When a Cu_Hf center in baddeleyite-type HfO2 (overall spin moment 2 μB when the defect charge is -1, 1 μB when it is -2, metastable arrangement when it is -2) is calculated with DD-r²SCAN (remark: the spin is unsure; the host also self-traps holes; such values missed their lab check), the emission width at 0 K (hole capture at charge -2) is 0.51 eV.
We ran HISS on a Co_i center in 4H-SiC (P63mc) (overall spin moment 2 μB when the defect charge is +1, 1 μB when it is 0, metastable arrangement when it is +1) (remark: one charge is never the lowest (negative U); such values missed their lab check) and found that its emission width at 0 K (electron capture at charge +1) is 0.35 eV and its emission width at 0 K (hole capture at charge 0) is 0.34 eV.
We ran HSE06 on a Rh_Zr center in monoclinic ZrO2 (spin magnetic moments of 0 and 1 μB in charge states -1 and -2, respectively) (remark: one charge is never the lowest (negative U); the host also self-traps holes; such values missed their lab check) and found that its emission width at 0 K (hole capture at charge -2) is 0.57 eV.
When a Sn_Ga-V_N pair in hexagonal GaN (spin magnetic moments of 0 and 1 μB in charge states +2 and +1, respectively) is calculated with HISS (remark: such values missed their lab check), the emission width at 0 K (hole capture at charge +1) is 0.41 eV.
We ran HSE06 on Fe on Al's site in alpha-Al2O3 (R-3c) (net spin 3 μB at charge +2 and 2 μB at charge +1) (remark: such values missed their lab check) and found that its emission width at 0 K (electron capture at charge +2) is 0.67 eV.
We ran DD-r²SCAN on a Be_Al-V_Al pair in wurtzite AlN (overall spin moment 1 μB when the defect charge is +1, 0 μB when it is 0, metastable arrangement when it is +1) (remark: the same atoms are lower as another defect; may be a broken-symmetry spin state; the spin is unsure; such values missed their lab check) and found that its emission width at 0 K (electron capture at charge +1) is 0.49 eV.
We ran DD-r²SCAN on C on N's site in beta-Si3N4 (P63/m) (on the N site with 3 Si neighbours at a mean 1.74 Å, net spin 1 μB at charge 0 and 0 μB at charge -1, in a metastable form at charge 0) (remark: such values missed their lab check) and found that its emission width at 0 K (electron capture at charge 0) is 0.65 eV and its emission width at 0 K (hole capture at charge -1) is 0.65 eV.
We ran DD-r²SCAN on Os on Si's site in α-quartz SiO2 (P3221) (net spin 2 μB at charge -2 and 3 μB at charge -3) (remark: a lower electronic state was found; an unsure charge correction; such values missed their lab check) and found that its emission width at 0 K (hole capture at charge -3) is 0.59 eV.
When an Al_C center in C (Fd-3m) (spin magnetic moments of 1 and 0 μB in charge states 0 and -1, respectively) is calculated with HISS (remark: such values missed their lab check), the emission width at 0 K (electron capture at charge 0) is 0.47 eV and the emission width at 0 K (hole capture at charge -1) is 0.41 eV.
We ran HSE06 on Ag on Ge's site in diamond-cubic Ge (Fd-3m) (net spin 1 μB at charge -2 and 0 μB at charge -3) (remark: such values missed their lab check) and found that its emission width at 0 K (hole capture at charge -3) is 0.07 eV.
When C on Si's site next to a vacancy of Si in diamond cubic Si (Fd-3m) (net spin 1 μB at charge -1 and 0 μB at charge -2) is calculated with HISS (remark: the spin is unsure; such values missed their lab check), the emission width at 0 K (hole capture at charge -2) is 0.10 eV.
We ran DD-r²SCAN on a Sn_Ga-V_O pair in ZnGaInO4 (P2/m) (ordered cation arrangement, at the O site with 2 Ga and 2 Zn nearest neighbours, mean distance 1.99 Å, net magnetization 0 μB in charge state +3 and 1 μB in charge state +2, metastable structure in charge state +3) (remark: one charge is never the lowest (negative U); the pair isn't bound at some charges; such values missed their lab check) and found that its emission width at 0 K (electron capture at charge +3) is 0.45 eV.
We ran DD-r²SCAN on W on Ga's site in β-Ga2O3 (C2/m) (on the Ga site with 6 O neighbours at a mean 2.00 Å, net spin 1 μB at charge +2 and 2 μB at charge +1) (remark: the host also self-traps holes; such values missed their lab check) and found that its emission width at 0 K (hole capture at charge +1) is 0.57 eV.
When an Au_Ga center in zinc blende GaP (F-43m) (spin magnetic moments of 3 and 2 μB in charge states +1 and 0, respectively) is calculated with DD-r²SCAN (remark: the spin is unsure; such values missed their lab check), the emission width at 0 K (electron capture at charge +1) is 0.13 eV.
When a Zr_La center in hexagonal La2O3 (P-3m1) (spin magnetic moments of 1 and 0 μB in charge states 0 and -1, respectively) is calculated with HSE06 (remark: the host also self-traps holes; such values missed their lab check), the emission width at 0 K (hole capture at charge -1) is 0.44 eV.
When a V_B center in c-BAs (spin magnetic moments of 3 and 2 μB in charge states 0 and -1, respectively) is calculated with HSE06 (remark: the spin is unsure; such values missed their lab check), the emission width at 0 K (electron capture at charge 0) is 0.12 eV and the emission width at 0 K (hole capture at charge -1) is 0.14 eV.